Computed values

[rev-vdW-DF2] P2Se5 (space group C2/m): frequency of the lowest Γ-point optical mode (negative values denote imaginary frequencies) = 47.31 cm⁻¹